Computed values

At the r2SCAN level, TaTi₅ (No. 38) shows a formation energy of 0.06 eV per atom.
According to HSE06, Al₇NiRh₂Pt₄ (No. 12) has a formation energy of -1.12 eV per atom.
At the LDA level, CdInTlGeSe₄ (No. 23) (remark: doubtful: it includes the strain energy of another functional's geometry) shows a formation energy of -0.31 eV per atom.
According to LDA, TiZnN₂ (No. 141) has a formation energy of -1.05 eV per atom.
At the HSE06 level, Al₃Au₅ (No. 65) (remark: doubtful: it includes the strain energy of another functional's geometry) shows a formation energy of -0.27 eV per atom.
At the PBEsol level, AuYOTe (No. 67) shows a formation energy of -1.84 eV per atom.
According to r2SCAN, In2Cu2BiSb (P-4m2) has a formation energy of 0.05 eV per atom.
According to MACE-MPA-0 (machine-learned potential), TiHf₂Te₆ (No. 12) (remark: doubtful: it includes the strain energy of another functional's geometry) has a formation energy of -0.80 eV per atom.
At the r2SCAN level, Cu₃AgCo (No. 160) shows a formation energy of 0.17 eV per atom.
At the TM level, SrPd2ZnAl (I-4m2) shows a formation energy of -0.50 eV per atom.
According to MACE-MPA-0 (machine-learned potential), CoPd₂Sc (No. 123) has a formation energy of -0.54 eV per atom.
According to PET-OMat-S (machine-learned potential), PbFe₅ (No. 164) has a formation energy of 0.27 eV per atom.
At the PET-MAD-S 1.6 (machine-learned potential) level, PbInPt₁₀ (No. 47) shows a formation energy of -0.16 eV per atom.
According to PBEsol, Au₂CeP₂ (No. 139) has a formation energy of -0.56 eV per atom.
According to PBEsol, CrMo₆Ta (No. 12) (C2/m order) has a formation energy of -0.02 eV per atom.
According to MS-B86bl, ZrAl3-type Pd₃Mn (remark: not the ground state; doubtful: it includes the strain energy of another functional's geometry) has a formation energy of -0.33 eV per atom.
According to RPA@r2SCAN, TeSe2 (P21) has a formation energy of 0.01 eV per atom.
According to HSE06, ScYCs₂O₄ (No. 164) has a formation energy of -2.70 eV per atom.
At the r2SCAN+D3(BJ) level, Cu2VSeO3 (Cm) shows a formation energy of -1.25 eV per atom.
At the PBEsol level, Hg₂Mn₂MgTe₅ (No. 8) (spins ferromagnetic) shows a formation energy of -0.18 eV per atom.
According to MACE-MPA-0 (machine-learned potential), InAcOSe₂ (No. 129) has a formation energy of -1.85 eV per atom.
At the PBEsol level, PtCoSi (No. 194) shows a formation energy of -0.50 eV per atom.
At the optB88-vdW level, C₆H₈Cl₄Hg₂N₂ (No. 2) (remark: doubtful: it includes the strain energy of another functional's geometry) shows a formation energy of -0.31 eV per atom.
According to LDA, GaCd₂AgTe₄ (No. 6) has a formation energy of -0.12 eV per atom.